Simulation summary

[DFT-HSE06] C on Si's site with added H near the interface of nitrided SiO2 on the polar faces of 4H-SiC, 0.7 Å into the 4H-SiC from interface 1, the Si face, (0001), of 4H-SiC against nitrided SiO2 (remark: one site in one model; the passivant doesn't stay bonded at the defect; not checked against measurements): energy to release H into an interstitial site 4.9 Å into 4H-SiC, Fermi level at the 4H-SiC valence-band maximum = 2.42 eV, H trapping energy relative to the H interstitial 4.9 Å into 4H-SiC (positive = bound), E_F at the gap center of 4H-SiC = 2.82 eV